First-principles data

At the harmonic transition-state theory on RPBE//rev-vdW-DF2 level, Al(CH₃)₃F* dissociation into Al(CH₃)₂F* and CH₃* on the Al/Ru-terminated RuAl(110) surface shows a 300 °C reverse rate constant per site at unit coverages, log10(k/s⁻¹) of 4.4. According to harmonic transition-state theory on RPBE//rev-vdW-DF2, CH₃CH₂OH(ad) → CH₃CHOH(ad) + H(ad) on EtCp/Mo(110) (EtCp precoverage 2.3 × 10¹⁴ cm⁻²) (1.75 nm² cell) has a 300 °C reverse rate constant per site at unit coverages, log10(k/s⁻¹) of -1.6 and a log10 of the probability of reaction per impinging gas molecule at 300 °C, provided the layer does not block it of -20.9. At the harmonic transition-state theory on rev-vdW-DF2 level, the reaction SiH₃Cl* → SiH₂Cl* + H* on Ni/Si-terminated NiSi(111) precovered with 1.9 (Cp) per nm² (1.54 nm² cell) (remark: this method missed its lab check on clean surfaces' barriers; the surface itself rearranges) shows a 300 °C reverse rate constant per site at unit coverages, log10(k/s⁻¹) of 0.3 and a log10 of the probability of reaction per impinging gas molecule at 300 °C, provided the layer does not block it of -1.4. At the harmonic transition-state theory on RPBE//rev-vdW-DF2 level, the reaction Ir(hfac)(CO)2* → Ir(hfac)(CO)* + CO* on Ir(100) (hfac: hexafluoroacetylacetonate) (remark: a bond is so stretched that an adsorbate may be little more than its pieces; the barrier may be too low, as DFT didn't follow the whole path; it probably has a faster way to split) shows a 300 °C reverse rate constant per site at unit coverages, log10(k/s⁻¹) of 4.3. At the harmonic transition-state theory on rev-vdW-DF2 level, the surface reaction Al(CH₃)₃(ads) + WOF₄(ads) → Al(CH₃)₃F(ads) + WOF₃(ads) on W(110) (remark: this method missed its lab check on barriers; a pose with a barely broken bond is lower; further bonds break past the saddle) shows a 300 °C reverse rate constant per site at unit coverages, log10(k/s⁻¹) of 5.3. According to harmonic transition-state theory on r2SCAN+rVV10//rev-vdW-DF2, the surface reaction CH₃OH_ads → CH₂OH_ads + H_ads on Ru(0001) with 11.8 × 10¹⁴ cm⁻² of preadsorbed F (1.02 nm² cell) (remark: the same calculation in rev-vdW-DF2 missed its lab check on clean surfaces' barriers; the layer rearranges into a higher form than its reference, and a lower one may exist; the barrier may be too high, as the path starts above the reactants' lowest state) has a 300 °C reverse rate constant per site at unit coverages, log10(k/s⁻¹) of 11.8. At the harmonic transition-state theory on RPBE//rev-vdW-DF2 level, the elementary step SiH₂I₂* → SiH₂I* + I* on the Si-terminated (101̄2) surface of TaSi₂ at a preadsorbed Si coverage of 11.8 nm⁻² (1.53 nm² cell) shows a 300 °C reverse rate constant per site at unit coverages, log10(k/s⁻¹) of -4.9 and a log10 of the reaction probability per incident gas molecule at 300 °C of -13.2. At the harmonic transition-state theory on r2SCAN+rVV10//rev-vdW-DF2 level, the reaction SiHCl3* → SiHCl2* + Cl* on Si-terminated tetragonal MoSi2(112) precovered with 3.6 (Cp) per nm² (1.65 nm² cell) (remark: the same calculation in rev-vdW-DF2 missed its lab check on clean surfaces' barriers; the layer rearranges into a higher form than its reference, and a lower one may exist; the barrier may be too high, as the path starts above the reactants' lowest state; the search may have missed a lower arrangement of the layer; DFT didn't follow the whole path) shows a 300 °C reverse rate constant per site at unit coverages, log10(k/s⁻¹) of -3.0.